DFT results

Σ11 (554)/(-1-18)[1-10] asymmetric tilt grain boundary in fcc Al; r²SCAN; shortest Al-Al distance 2.59 Å